Calculated properties

Q: What does r²SCAN give for TaNb2SnH (Ama2, No. 40)?
A: The V/N is 15.4 Å³ per atom.